Calculated properties

When a 4-atom Ti cluster on bare Si(100), with buckled dimers (p(2×2)) (lowest form found, unreacted with the surface) is calculated with rev-vdW-DF2 (remark: the same calculation in r2SCAN+rVV10 missed its lab check; may include a change of the surface itself; an atom lies within the surface; a much lower form may have been missed; the flat form isn't level), the energy gain per atom on clustering of isolated adatoms (positive if clustering is favourable) is -0.02 eV, the formation energy per metal atom (reference: bulk metal) is -0.01 eV and the average binding energy per atom of the supported cluster, free-atom reference (positive = bound) is 5.39 eV. When an O atom (bonded to 1 Ga at 1.86 Å and 2 Zn at 1.87 to 1.90 Å; 1.2 Å into the amorphous InGaZnO4 from the interface) in a stack of amorphous HfO2 on amorphous InGaZnO4 is calculated with HSE06 ΔSCF (remark: atoms' shifts narrowly missed their lab check; one small model of the interface), the O 1s binding energy shift relative to the average inside the amorphous InGaZnO₄ is -0.73 eV. When AlBr₂Cl adspecies on the Al termination of Al₃Ti(110) is calculated with detailed balance with unit sticking on rev-vdW-DF2 (remark: this method missed its lab check on binding energies), the base-10 logarithm of the desorption rate constant in s⁻¹ at 200 °C is -5.1, the base-10 logarithm of the desorption rate constant in s⁻¹ at 300 °C is -1.3 and the base-10 logarithm of the desorption rate constant in s⁻¹ at 400 °C is 1.4. When O trapped at a vacancy of Al in RhAl [Pm-3m] (O next to 4 Al and 1 Rh, one Rh atom moved from its own site to a site of Al) is calculated with r²SCAN, the Bader charge on O is -1.65 e and the O Bader volume is 11.3 Å^3. When the gas-phase dissociative ionization e⁻ + InCl(OtBu) → In(OtBu)⁺ + Cl + 2 e⁻ is calculated with PBE0-D3(BJ)//ωB97X-D3(BJ) (remark: not checked against measurements), the thermochemical reaction threshold ΔE(0 K) is 10.14 eV. When the Alᵢ defect in rutile SnO₂ is calculated with r²SCAN, the d_NN(Al–O) at q = +3 is 1.80 Å. We ran rev-vdW-DF2 on the band of the umbrella of CH3 bonded to Si (2 modes per cell) at the reacting site after the step O-H* + SiMe3Cl → O-SiMe2Cl* + CH4 on hydroxylated (101) face of α-cristobalite SiO₂ with 4.9 OH nm⁻² present as single silanols (1.6 nm² per periodic cell) (remark: not checked against measurements; the product may have lower forms) and found that its infrared intensity per cell for polarization perpendicular to the surface is 9.2 km/mol. We ran rev-vdW-DF2//r2SCAN+rVV10 on the reaction [C5H7O2]* + Ru(EtCp)(dmpd) → dmpd* + [C5H7O2]Ru(EtCp)* (Ru(EtCp)(dmpd) = (2,4-dimethylpentadienyl)(ethylcyclopentadienyl)ruthenium) at a full inhibitor layer of acetylacetone (enol) (bound by Hacac → C5H7O2* + ½ H2; 3.4 per nm²), less one molecule per cell, on TiN(100) (clean surface) (in-plane cell area 1.78 nm²) (remark: not checked against measurements; a structure isn't fully relaxed; from a constrained structure, not a true saddle) and found that its E_TS relative to the separated reactants is 4.99 eV. When CH₃NH₂* → CH₂NH₂* + H* on C49 TiSi₂(021) (Si-terminated, a < c < b setting) is calculated with rev-vdW-DF2 (remark: this method missed its lab check), the intrinsic activation energy of the surface step, from the adsorbed reactant is 1.15 eV and the transition-state energy referenced to the vapour-phase reactant is 0.15 eV. We ran r2SCAN-D4//PBE0-D3(BJ) on the gas-phase reaction InMe2(NH2) → InMe2 + NH2 (remark: not checked against measurements) and found that its reaction enthalpy for bond cleavage at 298 K is 299.6 kJ/mol. We ran transition-state theory on r2SCAN+rVV10 on the reaction N-H* + Hf(NMe2)4 → N-Hf(NMe2)3* + HNMe2 (Hf(NMe2)4 = tetrakis(dimethylamido)hafnium) at a full inhibitor layer of 1,2,4-triazole (bound by triazole + NH2* → C2H2N3* + NH3; 3.4 per nm²), less one molecule per cell, on a-Si₃N₄ with an areal density of 4.3 per nm² for NH₂ and 4.3 per nm² for NH (1.16 nm² periodic slab, gas held at 10 Pa) (remark: not checked against measurements; its edge-sharing tetrahedra may be unusually reactive; one patch of a glass that a learned potential made; the slab has a lower form; with estimated vibrations) and found that its Arrhenius activation energy of the surface reaction starting from the adsorbed state at 250 °C is 1.21 eV, its log10 of the frequency factor for reaction of the adsorbed molecule in s⁻¹ at 250 °C is 13.1, its log10 of the rate constant from the adsorbed state in s⁻¹ at 250 °C is 1.5 and its log10 of the fraction of impinging molecules that react at 250 °C is -8.9. When the band of the rock of SiH3 bonded to Ge (4 modes per cell) at the reacting site after the step Si2H6(g) → SiH3* + SiH3* (at the two atoms of one dimer (bare Ge and bare Ge)) on Ge(001)-(2×1) slab with the remaining surface sites passivated by hydrogen (2.6 nm² per periodic cell) is calculated with GGA-PBEsol (remark: the product may have lower forms), the intensity-weighted average harmonic wavenumber is 471 cm-1.